Simulation summary

With rVV10, we obtain for ordered Ta0.5Nb1.5Se (P4mm, No. 99) (biaxial ε_∥ = +3%, (001) plane) a mean density of states in a window of roughly ±0.2 eV centred on E_F of 0.604 states/eV per atom, a strain energy per atom of 31.90 meV atom⁻¹ and a mean in-plane normal stress in the tension-positive convention of 8.362 GPa.
With HSE06 hybrid DFT, we obtain for TiPb2O6 (P-31m, No. 162) a calculated smallest valence-to-conduction band gap at the same k-point of 2.416 eV.
With r2SCAN meta-GGA, we obtain for ordered Ca0.8Sr0.2O (I4/m, No. 87) (remark: doubtful) an effective mass of electrons of 0.56 m_0.
Calculations on 4H-Ge (uniaxial strain ∥ [11-20]: -1.6%) with DFT (PBEsol) yield a strain energy per atom of 2.165 meV atom⁻¹ and a σ_uniaxial (tensile > 0) of -1.905 GPa.
With PET-OMat-S (machine-learned potential), we obtain for AgCuIn2 (Amm2, No. 38) an E_form of 0.03 eV per atom.
With HSE06 hybrid DFT, we obtain for LaNiSb (P63/mmc, No. 194) (remark: without LO-TO splitting) a top zone-centre optical mode of 203 1/cm.
With PET-MAD-S 1.6 (machine-learned potential), we obtain for Pd3PtGeSi3 (P4mm, No. 99) an elastic stiffness constant C11 of 142.5 GPa, an elastic stiffness constant C12 of 135.8 GPa, an elastic stiffness constant C13 of 133.6 GPa, an elastic stiffness constant C33 of 174.6 GPa and an elastic stiffness constant C44 of -0.78 GPa.
Calculations on Sc2ZnGeO6 (R3, No. 146) with rigid-ion Morse (force field) (remark: without LO-TO splitting) yield a top zone-centre optical mode of 802 1/cm.
Calculations on YPtAs (P-6m2, No. 187) with HSEsol yield a mean density of states in a window of roughly ±0.2 eV centred on E_F of 0.303 states/eV per atom and a mean magnitude of the group velocity on the Fermi surface of 6.322 10⁵ m/s.
Calculations on Cs2ZrBr5I (I4mm, No. 107) with AM05 yield a calculated smallest valence-to-conduction band gap at the same k-point of 2.413 eV.
Calculations on beta-Cu2HgI4 with MACE-MPA-0+D3(BJ) (machine-learned potential) yield a frequency of the lowest Γ-point optical mode (negative values denote imaginary frequencies) of 32.11 1/cm.
With SevenNet-l3i5 (machine-learned potential), we obtain for LiSrAs (P-6m2, No. 187) a bulk modulus K of 41 GPa.